Relaxed structures from a DFT study of Sb on As's site at the Ga core of the 90° Shockley partial in GaAs (F-43m)

They can include metastable forms and reference structures, such as a clean host or a free molecule. Learned potentials proposed many of the starting structures, and made any amorphous part.

The defect in the dipole's cell (As287Ga288Sb, charge -2), relaxed in r2SCAN:
576
Lattice="19.6274 -19.6999 0.0151 21.968 19.6999 -0.0305 0 0 16.0337" pbc="T T T"
As 20.442 -16.826 0.04
Ga 22.727 -15.996 0.03
As 15.681 -13.536 0.027
As 22.628 -13.537 0.017
Ga 18 -12.713 0.024
As 10.98 -10.258 0.029
As 17.968 -10.251 0.016
Ga 20.286 -9.434 0.009
As 20.32 -6.975 0.005
Ga 29.509 -6.192 -0.002
Ga 8.594 -6.12 0.028
Ga 15.698 -6.14 0.004
As 36.228 -3.783 -0.007
As 8.502 -3.662 0.03
As 15.822 -3.681 0
Ga 3.815 -2.87 0.037
Ga 18.183 -2.866 -0.003
As 38.248 -0.434 0.001
As 35.453 2.819 0.023
As 21.148 2.876 -0.012
Ga 30.607 3.602 0.045
Ga 37.761 3.702 0.015
Ga 16.659 3.768 -0.011
As 30.606 6.094 0.015
As 16.717 6.201 -0.007
As 23.586 6.163 -0.008
Ga 19.01 7.005 -0.008
Ga 25.919 6.971 -0.004
Ga 32.942 6.95 0.005
As 19.023 9.45 -0.001
As 25.949 9.433 -0.001
Ga 14.432 10.218 0.008
Ga 21.323 10.267 -0.003
Ga 28.275 10.255 0.009
As 14.405 12.651 0.04
As 21.283 12.718 0.003
As 28.246 12.721 0.001
Ga 16.688 13.48 -0.01
Ga 23.585 13.54 0.001
As 23.481 15.993 0.006
Ga 18.852 16.801 0.001
As 3.492 -0.416 0.121
Ga 1.163 0.418 0.084
Ga 7.916 0.404 0.075
Ga 31.883 -3.012 0.154
Ga 13.914 0.637 0.235
As 32.447 -0.624 0.625
Ga 11.645 0.656 1.172
As 34.693 -0.606 1.787
Ga 12.18 -6.079 1.939
As 12.232 -3.606 1.86
As 28.761 -0.468 1.892
Ga 24.326 0.423 1.921
As 10.98 2.955 1.867
Ga 8.704 7.018 1.942
As 16.985 -16.822 2.043
Ga 19.286 -15.99 2.041
As 19.169 -13.536 2.027
As 26.046 -13.499 1.99
Ga 14.469 -12.754 2.03
Ga 21.474 -12.717 2.019
As 14.464 -10.269 2.019
As 21.437 -10.261 2.01
As 28.304 -10.253 1.982
Ga 30.615 -9.502 1.989
Ga 9.816 -9.4 2.036
Ga 16.796 -9.437 2.021
Ga 23.738 -9.431 2.005
As 30.603 -7.08 1.99
As 16.834 -6.966 2.022
As 23.765 -6.979 1.998
As 9.825 -6.911 2.025
Ga 19.17 -6.152 2.01
Ga 26.071 -6.169 1.988
As 5.028 -3.675 2.047
As 19.299 -3.691 2.011
As 26.162 -3.714 1.977
Ga 35.103 -3.021 2.011
Ga 21.636 -2.856 1.99
Ga 28.47 -2.925 1.978
Ga 14.672 -2.805 1.985
As 15.227 -0.389 2.035
As 21.969 -0.409 1.977
Ga 17.514 0.418 2.011
Ga 39.275 0.422 2.025
As 4.244 2.868 2.018
As 17.725 2.878 1.996
As 24.642 2.87 1.976
Ga 34.154 3.558 2.015
Ga 20.027 3.706 1.996
Ga 27.021 3.655 1.981
Ga 6.489 3.762 1.964
Ga 13.227 3.83 1.956
As 27.092 6.129 1.992
As 34.1 6.066 2.004
As 13.277 6.247 1.992
As 20.131 6.163 1.998
Ga 29.441 6.935 2.026
Ga 15.581 6.997 1.999
Ga 22.442 6.987 1.999
As 15.582 9.429 2.011
As 22.473 9.445 2.004
As 29.461 9.423 2.011
Ga 17.87 10.256 2.006
Ga 24.789 10.267 2.005
As 17.825 12.701 2.013
As 24.761 12.727 2.008
Ga 20.112 13.528 2.007
Ga 27.079 13.562 2.012
As 20 15.979 2.009
Ga 22.281 16.815 2.005
As 21.968 19.272 2.02
Ga 32.892 -6.303 2.087
Ga 7.346 -2.796 2.078
Ga 4.684 0.421 2.103
As 31.705 2.761 2.099
As 32.855 -3.881 2.179
As 7.07 -0.336 2.239
Ga 31.031 0.367 2.329
Sb 11.719 -0.366 3.625
Ga 11.13 -2.887 3.937
Ga 27.663 0.379 3.894
Ga 9.86 3.796 3.913
As 9.848 6.229 3.934
As 20.44 -16.829 4.044
Ga 22.731 -16.001 4.039
As 15.672 -13.552 4.031
As 22.617 -13.549 4.023
Ga 17.992 -12.725 4.028
Ga 24.906 -12.723 4.011
As 10.98 -10.27 4.034
As 17.966 -10.264 4.02
As 24.861 -10.276 4.006
Ga 27.156 -9.475 3.991
Ga 13.303 -9.397 4.016
Ga 20.283 -9.444 4.014
As 20.32 -6.986 4.008
As 27.151 -7.044 3.992
As 13.319 -6.908 3.992
Ga 29.461 -6.329 3.992
Ga 22.632 -6.154 3.999
Ga 15.673 -6.112 4.023
Ga 8.655 -6.044 4.041
As 29.451 -3.918 3.968
As 22.75 -3.699 3.99
As 15.774 -3.642 4.029
Ga 3.781 -2.88 4.037
Ga 25.065 -2.875 3.977
Ga 18.157 -2.845 4.013
As 3.445 -0.425 4.04
As 25.349 -0.424 3.959
As 38.07 -0.432 3.963
Ga 1.119 0.413 4.034
Ga 20.87 0.421 4.013
Ga 35.675 0.393 3.98
As 28.154 2.814 4.007
As 35.409 2.847 4.014
As 14.308 2.902 3.954
As 21.159 2.873 3.996
As 7.57 3.008 3.993
Ga 16.6 3.708 3.997
Ga 23.495 3.697 3.988
Ga 37.744 3.686 4.004
As 16.69 6.158 4.005
As 23.599 6.159 3.996
Ga 32.942 6.934 4.017
Ga 12.138 7.019 3.994
Ga 18.988 6.98 4.003
Ga 25.932 6.974 3.997
As 12.128 9.443 3.997
As 19.009 9.431 4.01
As 25.967 9.444 4.003
Ga 14.438 10.201 4.024
Ga 21.309 10.257 4.008
Ga 28.297 10.279 4.012
As 21.266 12.711 4.013
As 28.293 12.76 4.009
Ga 16.675 13.506 4.024
Ga 23.568 13.531 4.009
As 23.453 15.985 4.01
Ga 18.831 16.817 4.006
As 36.207 -3.747 4.056
As 8.662 -3.55 4.051
As 18.521 -0.401 4.065
Ga 14.157 0.439 4.051
Ga 30.574 3.608 4.098
As 30.595 6.095 4.055
As 14.415 12.623 4.058
Ga 31.673 -3.048 4.17
Ga 8.052 0.629 4.353
As 31.148 -0.645 4.589
Ga 10.246 0.663 5.462
As 28.874 -0.638 5.746
As 10.937 2.969 5.924
As 16.95 -16.832 6.046
Ga 19.26 -16.007 6.042
As 19.154 -13.548 6.036
As 26.041 -13.505 6.029
Ga 14.503 -12.715 6.037
Ga 21.461 -12.73 6.028
As 21.423 -10.273 6.02
As 28.303 -10.265 5.993
As 14.482 -10.245 6.017
Ga 30.605 -9.483 6.015
Ga 9.819 -9.411 6.043
Ga 16.81 -9.429 6.023
Ga 23.724 -9.447 6.007
As 30.591 -7.061 6.019
As 16.848 -6.967 6.012
As 23.744 -6.997 6.005
As 9.826 -6.92 6.043
Ga 19.181 -6.153 6.011
Ga 26.049 -6.204 5.998
Ga 12.176 -6.08 6.03
As 26.109 -3.759 5.988
As 4.991 -3.713 6.032
As 19.311 -3.697 6.003
As 12.226 -3.601 6.026
Ga 28.411 -3.035 5.956
Ga 21.648 -2.864 6
Ga 35.033 -2.899 6.047
Ga 7.293 -2.83 6.039
As 21.984 -0.418 6.006
As 34.715 -0.448 6.024
Ga 24.307 0.429 5.986
Ga 39.212 0.406 6
As 4.236 2.87 6.03
As 17.704 2.87 6.007
As 24.627 2.875 5.999
Ga 13.241 3.724 5.973
Ga 20.022 3.691 5.999
Ga 26.991 3.683 5.991
Ga 6.498 3.757 6.028
As 27.083 6.148 6.008
As 34.151 6.141 6.023
As 13.26 6.172 5.986
As 20.126 6.151 6.005
Ga 8.707 7 5.956
Ga 15.557 6.973 6.011
Ga 22.44 6.974 6.001
Ga 29.429 6.958 6.044
As 15.572 9.412 6.03
As 22.468 9.432 6.008
As 29.457 9.437 6.025
Ga 17.861 10.248 6.014
Ga 24.784 10.249 6.008
As 17.819 12.695 6.025
As 24.746 12.707 6.009
Ga 20.103 13.539 6.014
Ga 27.061 13.533 6.008
As 19.991 15.993 6.016
Ga 22.274 16.825 6.012
As 21.957 19.283 6.002
Ga 32.886 -6.281 6.065
As 32.833 -3.865 6.121
Ga 14.637 -2.779 6.052
As 6.731 -0.421 6.128
Ga 4.459 0.405 6.081
Ga 17.349 0.422 6.077
As 31.889 2.837 6.1
Ga 34.228 3.671 6.055
As 14.965 -0.328 6.207
Ga 32.389 0.426 6.351
As 10.171 -0.396 7.703
Ga 10.81 -2.789 7.922
As 25.497 -0.426 7.929
Ga 27.901 0.392 7.87
Ga 9.868 3.799 7.942
As 20.426 -16.832 8.048
Ga 22.714 -16.004 8.041
As 15.674 -13.546 8.045
As 22.616 -13.548 8.032
Ga 17.991 -12.72 8.042
Ga 24.895 -12.688 8.02
As 17.964 -10.256 8.032
As 24.861 -10.25 8.014
Ga 27.162 -9.458 7.997
Ga 13.315 -9.434 8.031
Ga 20.282 -9.438 8.026
As 13.358 -6.962 8.008
As 20.317 -6.978 8.021
As 27.164 -7.023 8.004
Ga 22.634 -6.154 8.013
Ga 29.462 -6.247 8.018
Ga 8.593 -6.127 8.046
Ga 15.7 -6.142 8.022
As 29.477 -3.823 7.994
As 15.826 -3.684 8.01
As 22.756 -3.694 8.008
As 36.182 -3.734 8.047
Ga 3.802 -2.872 8.048
Ga 18.188 -2.869 8.014
Ga 25.078 -2.866 7.996
As 18.55 -0.425 8.019
As 38.159 -0.43 8.029
Ga 20.867 0.422 7.998
As 28.193 2.84 7.97
As 35.429 2.806 8.043
As 7.633 2.879 8.008
As 21.149 2.872 8.007
As 14.366 3.006 8.007
Ga 23.484 3.702 8.003
Ga 37.732 3.688 8.033
Ga 16.648 3.758 8.011
As 30.605 6.092 8.042
As 9.837 6.226 7.967
As 16.712 6.193 8.015
As 23.588 6.159 8.01
Ga 32.946 6.937 8.036
Ga 12.139 6.993 7.987
Ga 19.005 7.001 8.009
Ga 25.921 6.967 8.015
As 12.132 9.421 7.994
As 19.019 9.447 8.016
As 25.949 9.43 8.017
Ga 14.426 10.229 8.031
Ga 21.318 10.268 8.011
Ga 28.275 10.251 8.031
As 21.274 12.72 8.014
As 28.244 12.716 8.021
Ga 16.66 13.524 8.021
Ga 23.577 13.54 8.014
As 23.468 15.993 8.012
Ga 18.817 16.816 8.02
As 10.982 -10.268 8.051
As 8.499 -3.669 8.052
Ga 31.74 -3.002 8.121
As 3.442 -0.422 8.117
Ga 35.797 0.328 8.104
Ga 1.106 0.409 8.062
Ga 7.881 0.394 8.107
Ga 30.601 3.601 8.079
As 14.39 12.662 8.066
Ga 13.886 0.625 8.277
As 32.214 -0.688 8.44
Ga 11.647 0.616 9.332
As 12.241 -3.573 9.876
Ga 24.335 0.419 9.944
As 10.974 2.94 9.916
As 19.167 -13.54 10.042
As 26.044 -13.504 10.008
Ga 21.469 -12.721 10.034
As 14.468 -10.275 10.04
As 21.433 -10.264 10.027
As 28.304 -10.247 10.001
Ga 30.616 -9.491 10.009
Ga 16.798 -9.438 10.039
Ga 23.733 -9.436 10.023
As 30.607 -7.07 10.007
As 16.838 -6.967 10.04
As 23.757 -6.985 10.018
As 9.828 -6.903 10.044
Ga 19.174 -6.154 10.029
Ga 26.061 -6.176 10.007
Ga 12.177 -6.057 9.969
As 19.302 -3.694 10.03
As 26.149 -3.724 10.005
Ga 21.641 -2.858 10.011
Ga 28.455 -2.934 9.999
Ga 14.683 -2.807 9.995
As 28.749 -0.482 9.954
As 21.977 -0.411 9.999
Ga 17.502 0.414 10.039
Ga 39.286 0.411 10.024
As 4.235 2.871 10.03
As 17.721 2.872 10.014
As 24.646 2.868 9.996
Ga 20.026 3.703 10.013
Ga 27.025 3.655 10.002
Ga 6.488 3.755 9.983
Ga 13.217 3.829 9.983
As 34.107 6.049 10.034
As 27.096 6.13 10.012
As 13.272 6.247 10.012
As 20.13 6.159 10.013
Ga 8.699 7.026 9.966
Ga 15.576 6.998 10.019
Ga 22.44 6.987 10.014
As 15.578 9.432 10.03
As 22.472 9.445 10.017
As 29.465 9.423 10.034
Ga 17.866 10.261 10.019
Ga 24.788 10.268 10.019
As 17.821 12.706 10.02
As 24.758 12.729 10.021
Ga 20.108 13.533 10.018
Ga 27.076 13.564 10.027
As 19.998 15.979 10.013
Ga 22.276 16.813 10.013
As 21.974 19.27 10.023
As 16.975 -16.83 10.056
Ga 19.272 -15.996 10.053
Ga 14.469 -12.761 10.053
Ga 9.819 -9.397 10.056
Ga 32.882 -6.228 10.099
As 32.851 -3.805 10.145
As 5.02 -3.675 10.059
Ga 7.338 -2.796 10.098
Ga 35.088 -2.831 10.059
As 15.21 -0.396 10.067
As 34.636 -0.444 10.092
Ga 4.634 0.421 10.104
As 31.728 2.729 10.109
Ga 34.18 3.531 10.061
Ga 29.447 6.932 10.053
As 7.009 -0.344 10.245
Ga 31.061 0.323 10.284
As 11.768 -0.361 11.65
Ga 11.193 -2.75 11.936
Ga 27.647 0.387 11.919
Ga 35.952 0.379 11.925
Ga 9.859 3.808 11.944
As 15.691 -13.543 12.05
As 22.617 -13.546 12.04
Ga 18.003 -12.716 12.045
Ga 24.906 -12.72 12.027
As 17.973 -10.257 12.038
As 24.863 -10.273 12.023
Ga 27.156 -9.465 12.007
Ga 13.304 -9.395 12.031
Ga 20.289 -9.44 12.032
As 20.324 -6.983 12.028
As 27.155 -7.036 12.011
As 13.322 -6.904 12.007
Ga 29.466 -6.316 12.006
Ga 22.635 -6.152 12.02
Ga 15.677 -6.111 12.04
As 29.469 -3.907 11.987
As 22.752 -3.699 12.015
As 36.233 -3.739 12.031
As 15.776 -3.643 12.045
Ga 25.068 -2.878 12.006
Ga 18.158 -2.848 12.03
As 25.343 -0.427 11.99
Ga 1.129 0.416 12.043
Ga 20.87 0.423 12.027
As 28.159 2.815 12.026
As 14.291 2.876 11.969
As 21.161 2.875 12.011
As 7.573 3.005 12.012
Ga 16.586 3.691 12.011
Ga 23.496 3.702 12.002
Ga 37.756 3.698 12.028
As 16.684 6.146 12.019
As 9.847 6.24 11.956
As 23.601 6.164 12.011
Ga 32.947 6.933 12.032
Ga 12.138 7.029 12.013
Ga 18.983 6.972 12.016
Ga 25.934 6.984 12.011
As 19.008 9.424 12.017
As 12.131 9.454 12.015
As 25.972 9.455 12.018
Ga 14.436 10.226 12.036
Ga 21.308 10.255 12.021
Ga 28.304 10.297 12.028
As 21.268 12.708 12.022
As 28.306 12.783 12.024
Ga 16.685 13.521 12.03
Ga 23.569 13.532 12.023
As 23.454 15.984 12.021
Ga 18.866 16.816 12.03
As 20.436 -16.828 12.057
Ga 22.725 -15.998 12.053
As 10.982 -10.269 12.053
Ga 8.673 -6.003 12.054
As 8.7 -3.493 12.061
Ga 3.78 -2.88 12.052
As 3.445 -0.425 12.06
As 18.523 -0.405 12.081
As 38.276 -0.429 12.065
Ga 14.065 0.402 12.058
As 35.458 2.828 12.058
Ga 30.598 3.57 12.106
As 30.606 6.073 12.076
As 14.416 12.654 12.059
Ga 31.697 -3.034 12.165
Ga 8.062 0.615 12.307
As 31.227 -0.632 12.646
Ga 10.303 0.602 13.317
As 28.911 -0.607 13.751
As 10.943 2.924 13.921
As 26.045 -13.499 14.044
Ga 14.511 -12.712 14.047
Ga 21.472 -12.721 14.047
As 21.433 -10.264 14.039
As 14.487 -10.243 14.03
As 28.308 -10.246 14.009
Ga 30.612 -9.467 14.034
Ga 16.814 -9.426 14.039
Ga 23.733 -9.436 14.025
As 16.85 -6.964 14.03
As 23.756 -6.987 14.025
As 30.608 -7.04 14.034
Ga 19.182 -6.152 14.029
Ga 26.063 -6.189 14.017
Ga 12.175 -6.057 14.031
As 5 -3.699 14.047
As 19.308 -3.697 14.023
As 26.14 -3.745 14.013
As 12.23 -3.567 14.028
Ga 28.445 -2.999 13.969
Ga 21.644 -2.863 14.019
Ga 35.101 -2.915 14.028
Ga 7.305 -2.807 14.045
As 34.887 -0.453 13.952
As 21.977 -0.416 14.022
Ga 24.291 0.437 14
Ga 39.367 0.427 14.048
As 4.234 2.877 14.045
As 17.705 2.871 14.019
As 24.627 2.882 14.014
Ga 13.234 3.722 13.981
Ga 20.022 3.694 14.012
Ga 26.991 3.693 14
Ga 6.497 3.759 14.043
As 34.159 6.147 14.041
As 13.259 6.17 13.999
As 20.126 6.154 14.019
As 27.083 6.156 14.022
Ga 8.706 7.019 13.972
Ga 15.556 6.973 14.021
Ga 22.44 6.978 14.015
Ga 29.432 6.959 14.049
As 15.573 9.414 14.035
As 22.47 9.436 14.023
As 29.46 9.442 14.037
Ga 17.867 10.238 14.023
Ga 24.786 10.256 14.023
As 17.835 12.681 14.022
As 24.751 12.715 14.025
Ga 20.119 13.528 14.032
Ga 27.066 13.546 14.022
As 20.019 15.978 14.034
Ga 22.298 16.82 14.037
As 16.978 -16.826 14.071
Ga 19.278 -15.996 14.066
As 19.168 -13.538 14.054
Ga 9.819 -9.398 14.054
As 9.827 -6.904 14.055
Ga 32.906 -6.262 14.079
As 32.879 -3.834 14.126
Ga 14.641 -2.78 14.073
As 6.757 -0.395 14.128
Ga 4.475 0.413 14.094
Ga 17.339 0.424 14.078
As 31.932 2.804 14.13
Ga 34.263 3.681 14.055
As 22.061 19.284 14.058
As 14.951 -0.33 14.199
Ga 32.625 0.414 14.355
As 10.187 -0.4 15.605
Ga 10.816 -2.784 15.939
As 25.484 -0.419 15.937
Ga 27.882 0.406 15.857
Ga 9.87 3.798 15.93
Ga 24.906 -12.672 16.035
As 24.878 -10.229 16.031
Ga 13.315 -9.431 16.036
Ga 27.183 -9.428 16.015
As 13.357 -6.961 16.006
As 27.202 -6.983 16.021
Ga 22.637 -6.15 16.03
As 22.759 -3.692 16.024
As 29.566 -3.739 16.015
Ga 25.08 -2.859 16.006
As 18.546 -0.423 16.021
Ga 20.861 0.426 16.008
Ga 35.937 0.373 15.956
As 28.192 2.848 15.979
As 7.634 2.886 16.023
As 14.38 3.018 16.012
Ga 23.482 3.707 16.016
As 9.839 6.226 15.968
Ga 12.142 6.991 16
As 12.135 9.419 16.007
